First-principles data

According to TASK, an O vacancy with added S near the interface of amorphous Al2O3 on amorphous InGaZnO4 (5.1 Å into the amorphous Al2O3 from interface 1) (remark: one site in one model; a metastable level in HSE06; the same calculation in HSE06 missed its lab check) has a defect level (+2/+1) above E_V of a-InGaZnO4 of 1.22 eV and a defect level (+1/0) above E_V of a-InGaZnO4 of 0.30 eV.
According to TASK, H interstitial near the interface of noncrystalline SiO2 on noncrystalline InGaZnO4 (model 2) (3.5 Å from interface 2 in a-InGaZnO4, bonded to 1 O for q = +1 and to 1 Ga + 1 In for q = -1) (remark: one site in one model; one charge is only metastable; the glass itself may hold the carrier; not converged with the cell's size; its depth differs with its charge; the same calculation in HSE06 missed its lab check) has a defect level (+1/-1) above E_V of a-InGaZnO4 of 2.72 eV.